At the DFT-HSE06 level, S on P's site next to a vacancy of In in zinc-blende InP [F-43m] (charge 0, spin 1, about Cs symmetry, nucleus: P with 3 In at 2.55 to 2.56 Å, with the most spin, mean of 2 alike) (remark: the ground state is unsure; the isotropic part lacks core polarization) shows an eigenvalue of A(³¹P) closest to zero of 8.29 MHz, a ³¹P hyperfine parameter Ayy (principal value of intermediate magnitude) of 9.80 MHz and a largest-magnitude eigenvalue of A(³¹P) of 369 MHz. At the HSE06 ΔSCF on r2SCAN geometries level, an O atom occupying a N lattice site adjacent to B on the N site (O_N–B_N) in h-boron nitride (at the measured lattice, charge -1, atom: N with 3 B at 1.42 to 1.53 Å, 2.8 Å from the defect) (remark: such values missed their lab check) shows a N 1s core-electron binding energy shift (ΔCEBE) relative to the pristine lattice of -1.86 eV. At the r2SCAN+rVV10 level, zinc blende GaN with Li on 12.5% of the cation sites and Ta on 12.5% of the cation sites (stress-free, one quasi-random Ga36Li6Ta6N48 cell) shows an effective coordination number of N of 3.9 and a mean bond length around N of 1.955 Å. According to LAK on r2SCAN geometries, an O atom (bonded to 3 Ga; 2.75 Å from the defect) at an O vacancy (charge +2; the missing O was bonded to 3 Ga; nearest metals Ga at 2.1 Å, Ga at 2.5 Å, Ga at 2.8 Å, Ga at 3.1 Å and Ga at 3.2 Å) in amorphous In-Ga oxide (In:Ga = 1:5) (remark: such values missed their lab check; a learned potential made the glass) has a ¹⁷O quadrupolar coupling constant C_Q of 5.32 MHz. At the LAK on r2SCAN geometries level, an O atom (neighbours Ga at 1.83 Å (which has 3 O), Ga at 1.88 Å (5 O), Zn at 2.01 Å (4 O); 2.88 Å from the defect) at an O vacancy holding one H (charge 0; as H on metal; the missing O was bonded to 3 Ga; nearest metals Ga at 1.7 Å, Ga at 1.9 Å, Ga at 2.3 Å, Zn at 3.4 Å and Zn at 3.7 Å) in amorphous oxide of Ga and Zn in the atomic ratio 1:2 (remark: a learned potential made the glass; it may ionize in a larger cell; this form is never the stable one in HSE06) shows a s-projected atomic spin population (PAW sphere) of 0.010 electrons and a p-projected spin density integrated over the atomic PAW sphere of 0.040 electrons. At the r2SCAN ΔSCF on r2SCAN+rVV10 geometries level, a C atom (in C8H24N4Ta; bonded to 3 H and N; one of 8 alike) of reacted Ta(NMe2)5 (split into C8H24N4Ta (on Mo) and C2H6N (on Mo)) on clean (110) surface of molybdenum (coverage 0.89 per nm²) (remark: not checked against measurements; other products may be lower; the hole is probably overscreened in this small cell; a charge-transfer final state, so the main line may lie higher) shows a C 1s BE shift (adsorbate-free surface WF added, ref. C bonded to 3 H and N in PDMAT gas) of 0.05 eV. At the rev-vdW-DF2 level, the N in-diffusion saddle point for the Al termination of Al₃Ta(110) (1.4 N atoms/nm², between its most stable site up to 2.15 Å deep and that 2.15 to 5 Å deep) shows a lower transverse-mode frequency of nitrogen in the rigid-lattice approximation of 387 cm^-1 and a N local vibrational mode (LVM) frequency, higher of two normal to the migration path, host frozen of 792 cm^-1. According to DFT (LDA), a parallel bilayer of CaI2 midway between AbC AbC and AbC BcA stacking (sites lettered from the bottom, anions in capitals) (remark: not checked against measurements) has a total energy referenced to the AbC AbC stacking order of 19.90 meV per unit cell and a distance from the top atomic plane of the lower layer to the bottom atomic plane of the upper layer of 3.433 Å.